{"compound": "c-BN", "system": "vacancy–Be defect pair (Va_{N}–Be_{B}), charge +1, spin 1/2, about C3v symmetry, nucleus: B with 4 N at 1.52 to 1.59 Å, 2.58 Å from the atom with the most spin, mean of 6 alike", "method": "r2SCAN on HSE06 geometries", "remark": "in a test radical the isotropic part was over 25% off the all-electron value", "a_iso(¹¹B) [MHz]": 1.34, "¹¹B anisotropic hyperfine constant b (A∥ = a + 2b) [MHz]": 0.62}